DFT results

## Lu5Ge3 (P63/mcm)
r²SCAN results
mean atomic volume: 22.8 Å³/atom

## Nb3Pb5O12F (No. 176)
HSE results
computed electronic band gap: 4.51 eV

## SrGeTeO6 (No. 149)
HSE06+D3 results
computed electronic band gap: 5.40 eV

## V3InO9 (No. 15), (101) facet
r²SCAN results
remark: on (101), nearest to O
energy barrier for H2 dissociation from the molecularly adsorbed state (r²SCAN): 1.63 eV
r2SCAN H2(g) dissociative chemisorption barrier: 1.478 eV
H2 dissociation TS energy (r2SCAN): 1.48 eV

## RuTi12Zr3Ba16O48 (No. 1)
HSEsol results
remark: the magnetic order is undecided
largest site-resolved magnetic moment: 1.08 μB
net magnetization: 0.02 T

## CuLi3O3 (No. 136)
r²SCAN+rVV10 results
STH level depth: 1.06 eV
stabilisation energy of the self-trapped hole relative to the delocalised hole: 0.323 eV

## hexagonal gallium(II) sulfide, scheme: MBD-FI, parts: layers
HSE06 without dispersion (on r²SCAN+rVV10's structures) results
HSE06 interlayer binding energy without van der Waals correction: -2.3 meV/Å^2

## NbPt7Pd8F48 (No. 148)
r²SCAN0 results
mean atomic volume: 13.3 Å³/atom

## pyrochlore Ru2Cd2O7
r²SCAN results
shear modulus of elasticity: 90 GPa
elastic modulus: 231 GPa

## SrSCl (Cmce)
r²SCAN results
net spin moment: 0.00 μ_B/atom

## SnAg2Te2Se (No. 36)
HSE results
valence-band Nv*K* at the HSE06 level: 1.0
HSE06 hole effective mass along the lightest direction: 0.37 m₀
HSE06 hole effective mass along the heaviest direction: 3.90 m₀
minimum vertical separation between the two highest valence bands near the VBM (HSE06): 0.08 eV
assured valence-band Fermi surface complexity factor Nv*K* from HSE06: 1.0
assured hole density-of-states effective mass (HSE06): 0.68 m₀

## AgTe5 (No. 63), (021) facet
r²SCAN+rVV10 results
workfunction: 4.71 eV

## ordered InSb0.25As0.75 (No. 215)
GGA-PBEsol results
net spin moment: 0.00 μ_B/atom

## HgAg2GeTe2S2 (No. 5), (100) facet
r²SCAN+rVV10 results
surface energy: 0.35 J/m²

## WDyB4 (No. 55)
HSE results
remark: 4f levels left out
computed Eg^dir: 0.53 eV

## InCuSiTe4 (No. 82)
r²SCAN results
shear modulus of elasticity: 18 GPa
elastic modulus: 45 GPa

## Ni3Hf2Si (No. 194), (10-12) facet, non-spin-polarized
r²SCAN results
surface energy: 2.27 J/m²

## Sn16Be15BP32 (No. 81), (211) facet
r²SCAN results
surface energy: 0.95 J/m²

## SnAl2Te (No. 122)
an optimally tuned hybrid (PBE-based, with a spin-orbit correction) results
excess of the minimum direct energy gap over Eg as predicted by the optimally tuned hybrid: 0.08 eV

## Hg2GeSe4 (No. 82)
r²SCANh results
computed Eg^dir: 1.32 eV
computed Eg (with SOC): 1.20 eV
mass density: 6.92 g/cm3
energy relative to competing phases: -10 meV atom⁻¹
experiment: band gap = 1.17 eV (low-temperature tetragonal), density = 7.241 g/cm³ (low-temperature tetragonal, 150 K, calculated from lattice parameters, X-ray)

## In3Zr2Mg (No. 65)
r²SCAN results
ΔHf: -0.41 eV atom⁻¹

## In9Ag17 (No. 8)
r²SCAN results
mass density: 9.59 g/cm3
energy relative to competing phases: 8 meV atom⁻¹
crystal binding energy relative to isolated atoms: 2.76 eV atom⁻¹
D(EF): 0.21 per eV per atom

## Ga3CuAs2Te2 (No. 5)
r²SCAN+rVV10 results
shear modulus of elasticity: 35 GPa
elastic modulus: 89 GPa

## Fe13Mn3 (No. 38), (100) facet
r²SCAN results
surface energy: 2.17 J/m²